DFT results

C₄Si₃Ta [P3m1], uniaxial strain ε = +3% along [112̄0]
functional: GFN1-xTB (tight binding)
DOS within ~0.4 eV of EF: 0.260 states/eV per atom

Lu₂Ni₃Si₅ [Ibam]
functional: PBE
average volume per atom: 14.6 Å3/atom